Relaxed structures from a DFT study of these cases:
- tetrakis(dimethylamido)hafnium adsorbed on a full inhibitor layer of diethyl disulfide (bound by Et2S2 → 2 C2H5S*; 2.5 per nm²) on bare Ru(0001)
- the reaction Hf(NMe2)4 → C8H23HfN4* + H* (by C-H scission; Hf(NMe2)4 = tetrakis(dimethylamido)hafnium) at a full inhibitor layer of diethyl disulfide (bound by Et2S2 → 2 C2H5S*; 2.5 per nm²) on bare Ru(0001)
- the reaction [C2H5S]* + Hf(NMe2)4 → NMe2* + [C2H5S]Hf(NMe2)3 (Hf(NMe2)4 = tetrakis(dimethylamido)hafnium) at a full inhibitor layer of diethyl disulfide (bound by Et2S2 → 2 C2H5S*; 2.5 per nm²) on bare Ru(0001)
- the reaction Hf(NMe2)4 → Hf(NMe2)3* + NMe2* (Hf(NMe2)4 = tetrakis(dimethylamido)hafnium) at a full inhibitor layer of diethyl disulfide (bound by Et2S2 → 2 C2H5S*; 2.5 per nm²) on bare Ru(0001)
- tetrakis(dimethylamido)hafnium adsorbed on a full inhibitor layer of diethyl disulfide (bound by Et2S2 → 2 C2H5S*; 2.5 per nm²), less one molecule per cell, on bare Ru(0001)
- the reaction Hf(NMe2)4 → Hf(NMe2)3* + NMe2* (Hf(NMe2)4 = tetrakis(dimethylamido)hafnium) at a full inhibitor layer of diethyl disulfide (bound by Et2S2 → 2 C2H5S*; 2.5 per nm²), less one molecule per cell, on bare Ru(0001)
- the reaction Hf(NMe2)4 → C8H23HfN4* + H* (by C-H scission; Hf(NMe2)4 = tetrakis(dimethylamido)hafnium) at a full inhibitor layer of diethyl disulfide (bound by Et2S2 → 2 C2H5S*; 2.5 per nm²), less one molecule per cell, on bare Ru(0001)
- the reaction [C2H5S]* + Hf(NMe2)4 → NMe2* + [C2H5S]Hf(NMe2)3 (Hf(NMe2)4 = tetrakis(dimethylamido)hafnium) at a full inhibitor layer of diethyl disulfide (bound by Et2S2 → 2 C2H5S*; 2.5 per nm²), less one molecule per cell, on bare Ru(0001)

They can include metastable forms and reference structures, such as a clean host or a free molecule. Learned potentials proposed many of the starting structures, and made any amorphous part.

A slab (C12H31NRu100S5), relaxed in r2SCAN+rVV10 with the first 50 atoms held:
149
Lattice="13.485 0 0 -6.7425 11.6784 0 0 0 27.5" pbc="T T F"
Ru 0 1.557 6
Ru 2.697 1.557 6
Ru 5.394 1.557 6
Ru 8.091 1.557 6
Ru 10.788 1.557 6
Ru -1.349 3.893 6
Ru 1.348 3.893 6
Ru 4.045 3.893 6
Ru 6.742 3.893 6
Ru 9.439 3.893 6
Ru -2.697 6.229 6
Ru 0 6.229 6
Ru 2.697 6.229 6
Ru 5.394 6.229 6
Ru 8.091 6.229 6
Ru -4.046 8.564 6
Ru -1.349 8.564 6
Ru 1.348 8.564 6
Ru 4.045 8.564 6
Ru 6.742 8.564 6
Ru -5.394 10.9 6
Ru -2.697 10.9 6
Ru 0 10.9 6
Ru 2.697 10.9 6
Ru 5.394 10.9 6
Ru 1.348 0.779 8.126
Ru 4.045 0.779 8.126
Ru 6.742 0.779 8.126
Ru 9.439 0.779 8.126
Ru 12.136 0.779 8.126
Ru 0 3.114 8.126
Ru 2.697 3.114 8.126
Ru 5.394 3.114 8.126
Ru 8.091 3.114 8.126
Ru 10.788 3.114 8.126
Ru -1.349 5.45 8.126
Ru 1.348 5.45 8.126
Ru 4.045 5.45 8.126
Ru 6.742 5.45 8.126
Ru 9.439 5.45 8.126
Ru -2.697 7.786 8.126
Ru 0 7.786 8.126
Ru 2.697 7.786 8.126
Ru 5.394 7.786 8.126
Ru 8.091 7.786 8.126
Ru -4.046 10.121 8.126
Ru -1.349 10.121 8.126
Ru 1.348 10.121 8.126
Ru 4.045 10.121 8.126
Ru 6.742 10.121 8.126
Ru 2.694 1.557 10.228
Ru 5.389 1.556 10.249
Ru 8.093 1.567 10.245
Ru 10.789 1.568 10.224
Ru 1.354 3.912 10.242
Ru 4.042 3.899 10.24
Ru 6.741 3.899 10.231
Ru -2.686 6.234 10.246
Ru 0.003 6.236 10.245
Ru 2.692 6.232 10.248
Ru 8.084 6.226 10.243
Ru -4.044 8.554 10.246
Ru -1.348 8.562 10.242
Ru 6.742 8.568 10.245
Ru -5.4 10.905 10.247
Ru 0.002 10.893 10.225
Ru 5.39 10.903 10.236
Ru -0.006 1.555 10.251
Ru -1.379 3.898 10.258
Ru 9.468 3.875 10.286
Ru 5.395 6.237 10.255
Ru 1.351 8.569 10.259
Ru 4.048 8.565 10.255
Ru -2.695 10.898 10.268
Ru 2.691 10.893 10.265
Ru 12.181 0.741 12.32
Ru 1.327 0.791 12.324
Ru 4.051 0.787 12.323
Ru 6.747 0.763 12.305
Ru 9.438 0.787 12.304
Ru 0.028 3.138 12.261
Ru 5.405 3.131 12.304
Ru 8.087 3.106 12.328
Ru 2.698 3.17 12.33
Ru -1.364 5.46 12.345
Ru 1.369 5.475 12.289
Ru 3.995 5.486 12.288
Ru 6.728 5.49 12.333
Ru 9.447 5.5 12.267
Ru -0.006 7.739 12.29
Ru -2.651 7.793 12.288
Ru 2.712 7.778 12.306
Ru 5.355 7.779 12.303
Ru 8.088 7.789 12.324
Ru -4.023 10.079 12.321
Ru -1.373 10.089 12.338
Ru 4.043 10.066 12.291
Ru 6.725 10.114 12.345
Ru 1.401 10.09 12.359
Ru 10.831 3.212 12.627
S 10.8 1.339 14.011
S 2.669 1.616 14.001
S 6.693 3.921 14.021
S -0.048 10.906 14.003
N -1.917 4.538 14.13
S 8.018 9.283 14.082
H -0.139 3.385 14.444
H 9.699 5.538 14.444
C -0.825 4.064 14.981
C -2.9 5.181 14.998
H 6.439 6.966 15.128
H -0.228 4.91 15.342
H 5.45 8.409 15.32
H 5.266 10.781 15.428
H -2.461 6.058 15.492
H 3.519 10.601 15.545
H 5.345 0.096 15.727
C 6.29 7.854 15.747
C 10.977 0.95 15.807
H 7.625 1.262 15.795
C 2.421 1.766 15.827
H -1.219 3.508 15.843
C 6.22 3.93 15.81
H 10.224 4.473 15.756
C 7.543 8.7 15.779
C -0.441 11.246 15.774
H 0.877 0.275 15.887
H 5.38 4.625 15.869
H 1.768 2.631 15.958
H 5.86 2.919 16.016
C 4.38 11.128 15.965
H 11.866 1.481 16.149
H 8.414 8.149 16.142
H 3.401 2 16.249
H -4.252 11.322 16.208
H 10.095 1.355 16.307
H -0.588 10.277 16.255
C 7.4 0.388 16.413
C 1.826 0.492 16.385
H 7.768 5.305 16.422
H 7.419 9.603 16.379
H 1.57 11.477 16.509
H 8.192 3.6 16.619
C 7.378 4.324 16.7
H 6.019 7.545 16.762
H 4.476 10.864 17.023
H 7.103 0.727 17.41
H 1.652 0.585 17.46
H 7.059 4.365 17.745

A slab (C20H54HfN4Ru100S6), relaxed in r2SCAN+rVV10 with the first 50 atoms held:
185
Lattice="13.485 0 0 -6.7425 11.6784 0 0 0 27.5" pbc="T T F"
Ru 0 1.557 6
Ru 2.697 1.557 6
Ru 5.394 1.557 6
Ru 8.091 1.557 6
Ru 10.788 1.557 6
Ru -1.349 3.893 6
Ru 1.348 3.893 6
Ru 4.045 3.893 6
Ru 6.742 3.893 6
Ru 9.439 3.893 6
Ru -2.697 6.229 6
Ru 0 6.229 6
Ru 2.697 6.229 6
Ru 5.394 6.229 6
Ru 8.091 6.229 6
Ru -4.046 8.564 6
Ru -1.349 8.564 6
Ru 1.348 8.564 6
Ru 4.045 8.564 6
Ru 6.742 8.564 6
Ru -5.394 10.9 6
Ru -2.697 10.9 6
Ru 0 10.9 6
Ru 2.697 10.9 6
Ru 5.394 10.9 6
Ru 1.348 0.779 8.126
Ru 4.045 0.779 8.126
Ru 6.742 0.779 8.126
Ru 9.439 0.779 8.126
Ru 12.136 0.779 8.126
Ru 0 3.114 8.126
Ru 2.697 3.114 8.126
Ru 5.394 3.114 8.126
Ru 8.091 3.114 8.126
Ru 10.788 3.114 8.126
Ru -1.349 5.45 8.126
Ru 1.348 5.45 8.126
Ru 4.045 5.45 8.126
Ru 6.742 5.45 8.126
Ru 9.439 5.45 8.126
Ru -2.697 7.786 8.126
Ru 0 7.786 8.126
Ru 2.697 7.786 8.126
Ru 5.394 7.786 8.126
Ru 8.091 7.786 8.126
Ru -4.046 10.121 8.126
Ru -1.349 10.121 8.126
Ru 1.348 10.121 8.126
Ru 4.045 10.121 8.126
Ru 6.742 10.121 8.126
Ru 2.694 1.548 10.224
Ru 8.088 1.553 10.246
Ru 10.789 1.556 10.232
Ru -1.346 3.894 10.236
Ru 1.344 3.896 10.238
Ru 6.747 3.895 10.219
Ru -2.689 6.229 10.228
Ru 2.695 6.227 10.235
Ru 5.399 6.219 10.248
Ru -4.047 8.568 10.24
Ru 4.047 8.569 10.248
Ru 6.748 8.582 10.245
Ru -2.694 10.892 10.246
Ru 0 10.894 10.234
Ru 2.695 10.887 10.226
Ru 0.008 1.537 10.292
Ru 5.398 1.553 10.252
Ru 4.043 3.896 10.252
Ru 9.441 3.901 10.262
Ru -0.001 6.217 10.253
Ru 8.094 6.237 10.251
Ru -1.354 8.568 10.263
Ru 1.36 8.567 10.257
Ru -5.398 10.908 10.283
Ru 5.394 10.91 10.262
Ru 4.052 0.774 12.298
Ru 6.749 0.769 12.313
Ru 9.462 0.785 12.286
Ru 12.154 0.782 12.334
Ru -0.002 3.147 12.285
Ru 2.69 3.097 12.291
Ru 5.387 3.115 12.312
Ru 8.093 3.107 12.311
Ru 10.783 3.097 12.308
Ru -1.31 5.423 12.322
Ru 1.337 5.431 12.334
Ru 4.045 5.446 12.319
Ru 6.726 5.436 12.349
Ru -2.69 7.817 12.337
Ru 0.006 7.779 12.269
Ru 2.695 7.807 12.333
Ru 5.424 7.772 12.255
Ru 8.087 7.837 12.287
Ru -4.035 10.062 12.293
Ru -1.373 10.11 12.34
Ru 1.386 10.107 12.324
Ru 4.071 10.081 12.326
Ru 1.32 0.754 12.408
Ru 9.465 5.452 12.357
Ru 6.714 10.092 12.413
H 7.971 6.302 13.3
S 2.829 1.614 14.03
S 2.681 6.215 14.035
S -2.573 6.255 14.025
S 0.044 10.879 14.018
S 10.561 1.659 14.112
S 6.739 3.886 14.073
H -0.285 2.755 14.295
C 4.666 10.008 14.378
H 5.855 7.718 14.454
H -4.338 9.646 14.544
N 6.112 9.834 14.462
H 4.357 10.973 14.793
H 4.145 9.204 14.902
H 7.458 8.268 14.967
C 6.395 8.517 15.016
H 8.503 2.112 15.207
H 0.981 3.609 15.229
H -0.156 7.201 15.245
C 0.046 3.036 15.314
H 5.518 1.624 15.353
H -2.859 10.121 15.37
H 6.386 5.762 15.51
H -1.348 8.464 15.505
C -3.898 9.805 15.546
Hf -6.375 11.518 15.512
C 9.505 1.959 15.614
H 3.632 3.17 15.625
C 3.454 2.096 15.711
H -0.73 3.718 15.691
C 6.957 4.846 15.662
H 8.018 5.1 15.669
H 1.414 8.912 15.694
H 2.44 10.334 15.731
H 10.008 4.031 15.755
C -2.091 6.469 15.798
H 4.543 0.265 15.9
C 2.531 6.012 15.872
C -0.995 7.503 15.88
C 0.339 10.775 15.851
C 4.712 1.331 16.027
H 2.579 4.935 16.041
H -3.876 8.813 16.027
N 0.178 1.847 16.116
H -1.768 5.487 16.147
H 1.527 6.352 16.128
H 6.04 8.449 16.05
C 1.532 9.898 16.147
H 7.224 0.125 16.186
H 9.527 1.03 16.187
H 4.598 6.43 16.331
H -2.995 6.763 16.337
H -0.584 10.391 16.289
N -4.667 10.756 16.307
H 2.637 1.894 16.4
C 9.997 3.15 16.4
H 3.537 7.835 16.455
C 3.603 6.76 16.631
H 11.009 2.988 16.775
H 5.438 3.918 16.882
C 6.514 4.095 16.895
H -0.641 7.622 16.909
H 7.015 3.129 16.981
H 11.459 0.868 17.067
H 5.023 1.514 17.061
H 1.66 9.781 17.228
N 6.084 10.976 17.225
H 9.346 3.348 17.256
C 0.329 2.257 17.5
H 1.222 2.89 17.647
H 3.991 10.999 17.556
H 3.495 6.583 17.705
C -4.162 10.88 17.657
H -3.127 11.246 17.675
C 4.878 11.646 17.657
H -0.528 2.861 17.842
H 6.747 4.681 17.79
H 7.21 9.286 17.769
H 5.477 9.154 18.121
C 6.335 9.848 18.093
H 0.411 1.393 18.159
H -4.162 9.908 18.173
H -4.776 11.567 18.24
H 11.68 0.264 18.718
H 6.503 10.174 19.133

A slab (C20H54HfN4Ru100S6), relaxed in r2SCAN+rVV10 with the first 50 atoms held:
185
Lattice="13.485 0 0 -6.7425 11.6784 0 0 0 27.5" pbc="T T F"
Ru 0 1.557 6
Ru 2.697 1.557 6
Ru 5.394 1.557 6
Ru 8.091 1.557 6
Ru 10.788 1.557 6
Ru -1.349 3.893 6
Ru 1.348 3.893 6
Ru 4.045 3.893 6
Ru 6.742 3.893 6
Ru 9.439 3.893 6
Ru -2.697 6.229 6
Ru 0 6.229 6
Ru 2.697 6.229 6
Ru 5.394 6.229 6
Ru 8.091 6.229 6
Ru -4.046 8.564 6
Ru -1.349 8.564 6
Ru 1.348 8.564 6
Ru 4.045 8.564 6
Ru 6.742 8.564 6
Ru -5.394 10.9 6
Ru -2.697 10.9 6
Ru 0 10.9 6
Ru 2.697 10.9 6
Ru 5.394 10.9 6
Ru 1.348 0.779 8.126
Ru 4.045 0.779 8.126
Ru 6.742 0.779 8.126
Ru 9.439 0.779 8.126
Ru 12.136 0.779 8.126
Ru 0 3.114 8.126
Ru 2.697 3.114 8.126
Ru 5.394 3.114 8.126
Ru 8.091 3.114 8.126
Ru 10.788 3.114 8.126
Ru -1.349 5.45 8.126
Ru 1.348 5.45 8.126
Ru 4.045 5.45 8.126
Ru 6.742 5.45 8.126
Ru 9.439 5.45 8.126
Ru -2.697 7.786 8.126
Ru 0 7.786 8.126
Ru 2.697 7.786 8.126
Ru 5.394 7.786 8.126
Ru 8.091 7.786 8.126
Ru -4.046 10.121 8.126
Ru -1.349 10.121 8.126
Ru 1.348 10.121 8.126
Ru 4.045 10.121 8.126
Ru 6.742 10.121 8.126
Ru 8.094 1.55 10.242
Ru 2.694 1.551 10.227
Ru 10.796 1.553 10.227
Ru -1.347 3.895 10.245
Ru 1.347 3.89 10.239
Ru 6.745 3.899 10.218
Ru -2.688 6.23 10.228
Ru -0.011 6.217 10.25
Ru 2.695 6.228 10.227
Ru 5.392 6.226 10.233
Ru -4.046 8.574 10.247
Ru 1.353 8.568 10.244
Ru 4.045 8.558 10.24
Ru 6.74 8.575 10.24
Ru 0.003 10.894 10.233
Ru 2.693 10.891 10.234
Ru 0.004 1.535 10.304
Ru 5.398 1.557 10.257
Ru 4.049 3.896 10.258
Ru 9.452 3.897 10.252
Ru 8.091 6.235 10.255
Ru -1.358 8.574 10.264
Ru -5.391 10.918 10.281
Ru -2.695 10.894 10.254
Ru 5.405 10.915 10.266
Ru 4.063 0.778 12.304
Ru 6.76 0.765 12.319
Ru 9.45 0.773 12.281
Ru 0.001 3.148 12.296
Ru 2.706 3.111 12.297
Ru 5.404 3.12 12.32
Ru 8.11 3.115 12.293
Ru 10.787 3.091 12.308
Ru -1.323 5.436 12.336
Ru 1.326 5.431 12.305
Ru 6.768 5.452 12.337
Ru 9.444 5.457 12.314
Ru -2.704 7.832 12.334
Ru -0.004 7.786 12.264
Ru 2.662 7.81 12.327
Ru 8.079 7.806 12.279
Ru 5.371 7.874 12.299
Ru -4.013 10.082 12.29
Ru 1.357 10.119 12.309
Ru 4.036 10.062 12.3
Ru 1.336 0.76 12.435
Ru 12.165 0.761 12.386
Ru 4.007 5.454 12.353
Ru -1.364 10.111 12.35
Ru 6.777 10.107 12.381
H 5.466 6.307 13.261
S 2.832 1.62 14.024
S 6.841 3.909 14.019
S 2.575 6.23 14.043
S -2.662 6.278 14.015
S 10.631 1.582 14.054
C 5.151 9.013 14.137
S 0.073 10.888 14.08
H -0.571 3.046 14.276
H 7.253 7.619 14.282
H 4.345 9.813 14.264
N 6.44 9.587 14.461
H 4.815 8.236 14.836
H 0.986 3.664 14.942
C 7.354 8.543 14.91
H -5.101 8.879 14.879
H -3.695 10.647 14.945
C 0.012 3.227 15.204
H 8.648 1.851 15.296
Hf -6.716 11.671 15.344
H 5.377 2.366 15.367
H -0.371 7.382 15.377
H 2.029 10.732 15.437
H -1.577 8.658 15.458
C 9.688 1.848 15.628
H 9.904 3.976 15.598
H 5.61 6.092 15.553
H 0.949 9.346 15.647
C 0.997 10.435 15.637
H -0.564 4.017 15.716
H 5.037 0.697 15.754
C 3.303 1.966 15.784
C 6.995 4.465 15.778
H 7.898 5.079 15.791
C -2.358 6.677 15.799
H 3.022 3.008 15.94
H 1.12 5.965 15.918
C 2.208 6.019 15.852
C -1.265 7.715 15.913
H 7.127 8.209 15.935
C 4.773 1.722 16.004
N 0.12 2.017 15.977
C -3.852 10.479 16.017
H 2.613 5.042 16.119
H 9.881 0.97 16.241
H 4.877 4.608 16.158
C 5.769 5.234 16.208
H -3.315 7.029 16.193
H -3.714 9.402 16.21
C 10.092 3.146 16.282
H -2.097 5.733 16.282
H 2.462 8.106 16.323
H 2.664 1.326 16.389
H 7.159 3.568 16.38
H 11.153 3.144 16.531
N -5.15 10.929 16.472
H 5.456 9.121 16.592
H -3.039 10.988 16.554
C 2.786 7.133 16.692
H 3.876 7.121 16.678
N 5.357 11.224 16.812
H 7.225 0.459 16.867
C 0.443 11.048 16.902
H -1.005 7.888 16.963
H 5.025 1.907 17.054
H -0.593 10.748 17.072
H 9.522 3.307 17.203
H 5.887 5.592 17.236
C 5.023 9.877 17.238
C 0.497 2.386 17.329
H 3.933 9.726 17.256
H 1.401 3.014 17.351
H 11.69 1.473 17.555
H 2.459 7.032 17.731
C 11.595 0.433 17.841
H -0.291 2.979 17.827
H 1.037 10.715 17.759
H 0.689 1.509 17.948
C -5.244 10.647 17.891
H 10.535 0.225 18.06
H -5.135 9.568 18.092
H 5.381 9.685 18.264
H -6.197 10.971 18.304
H -4.438 11.151 18.45
H 12.129 0.288 18.798

A slab (C12H30Ru100S6), relaxed in r2SCAN+rVV10 with the first 50 atoms held:
148
Lattice="13.485 0 0 -6.7425 11.6784 0 0 0 25" pbc="T T F"
Ru 0 1.557 6
Ru 2.697 1.557 6
Ru 5.394 1.557 6
Ru 8.091 1.557 6
Ru 10.788 1.557 6
Ru -1.349 3.893 6
Ru 1.348 3.893 6
Ru 4.045 3.893 6
Ru 6.742 3.893 6
Ru 9.439 3.893 6
Ru -2.697 6.229 6
Ru 0 6.229 6
Ru 2.697 6.229 6
Ru 5.394 6.229 6
Ru 8.091 6.229 6
Ru -4.046 8.564 6
Ru -1.349 8.564 6
Ru 1.348 8.564 6
Ru 4.045 8.564 6
Ru 6.742 8.564 6
Ru -5.394 10.9 6
Ru -2.697 10.9 6
Ru 0 10.9 6
Ru 2.697 10.9 6
Ru 5.394 10.9 6
Ru 1.348 0.779 8.126
Ru 4.045 0.779 8.126
Ru 6.742 0.779 8.126
Ru 9.439 0.779 8.126
Ru 12.136 0.779 8.126
Ru 0 3.114 8.126
Ru 2.697 3.114 8.126
Ru 5.394 3.114 8.126
Ru 8.091 3.114 8.126
Ru 10.788 3.114 8.126
Ru -1.349 5.45 8.126
Ru 1.348 5.45 8.126
Ru 4.045 5.45 8.126
Ru 6.742 5.45 8.126
Ru 9.439 5.45 8.126
Ru -2.697 7.786 8.126
Ru 0 7.786 8.126
Ru 2.697 7.786 8.126
Ru 5.394 7.786 8.126
Ru 8.091 7.786 8.126
Ru -4.046 10.121 8.126
Ru -1.349 10.121 8.126
Ru 1.348 10.121 8.126
Ru 4.045 10.121 8.126
Ru 6.742 10.121 8.126
Ru 2.695 1.554 10.235
Ru 10.796 1.554 10.231
Ru -1.346 3.897 10.249
Ru 6.745 3.896 10.222
Ru 9.442 3.894 10.248
Ru -2.691 6.235 10.229
Ru 2.697 6.232 10.232
Ru 5.391 6.234 10.25
Ru -4.045 8.567 10.248
Ru 4.047 8.567 10.247
Ru 0 10.893 10.23
Ru 2.706 10.897 10.247
Ru 5.401 10.895 10.249
Ru 0.001 1.547 10.265
Ru 8.092 1.549 10.252
Ru 5.395 1.559 10.261
Ru 1.351 3.899 10.254
Ru 4.049 3.897 10.263
Ru 0.003 6.218 10.276
Ru 8.09 6.237 10.251
Ru -1.36 8.571 10.268
Ru 1.36 8.568 10.252
Ru 6.743 8.569 10.257
Ru -5.398 10.897 10.255
Ru -2.697 10.899 10.254
Ru 1.314 0.744 12.34
Ru 12.171 0.747 12.34
Ru 4.042 0.779 12.319
Ru 6.746 0.766 12.32
Ru 9.439 0.774 12.318
Ru 2.691 3.106 12.315
Ru 5.401 3.123 12.326
Ru 8.094 3.121 12.302
Ru 10.795 3.104 12.309
Ru -0.002 3.159 12.283
Ru 4.045 5.464 12.324
Ru 6.749 5.494 12.332
Ru 9.437 5.452 12.312
Ru -2.71 7.832 12.346
Ru 0.003 7.79 12.275
Ru 2.708 7.834 12.336
Ru 5.44 7.816 12.295
Ru 8.047 7.821 12.295
Ru -4.047 10.068 12.293
Ru 1.4 10.1 12.329
Ru 4.054 10.069 12.29
Ru 6.744 10.111 12.304
Ru -1.312 5.421 12.352
Ru 1.321 5.424 12.357
Ru -1.387 10.104 12.35
S 2.679 1.552 14.009
S 10.816 1.559 14.004
S 6.822 3.944 14.015
S -2.689 6.251 13.999
S 2.693 6.291 14.023
S 0.049 10.862 14.003
H 3.207 8.875 15.412
H -1.103 3.525 15.502
H -1.687 8.561 15.502
H -0.268 1.977 15.571
H -0.486 7.276 15.6
H 4.628 7.86 15.621
H 4.786 2.622 15.717
H 3.482 3.795 15.71
H 8.342 4.493 15.738
H 6.715 6.386 15.671
C 2.817 1.758 15.838
C 11.091 1.822 15.807
C 7.264 4.311 15.772
C -2.521 6.606 15.803
C 2.749 6.807 15.805
C 0.383 10.803 15.817
H 1.325 11.341 15.941
C -1.085 2.556 16.007
C -1.431 7.633 16.019
C 3.613 8.037 15.983
H 0.543 9.747 16.047
H -3.502 6.964 16.121
H 1.708 6.982 16.082
H 3.112 0.782 16.227
H 1.812 1.994 16.19
H 10.225 2.387 16.162
C 3.812 2.852 16.152
H 5.418 5.328 16.23
H 5.844 0.776 16.33
H 11.091 0.829 16.262
H 7.069 3.398 16.34
C 6.493 5.508 16.283
H -2.307 5.648 16.285
H 3.119 5.944 16.363
H -1.685 10.874 16.421
C -0.753 11.41 16.61
H 3.663 8.311 17.042
H -0.886 2.709 17.072
H -1.296 7.834 17.086
H 3.92 2.978 17.234
H 6.759 5.72 17.323
H -0.536 11.365 17.681
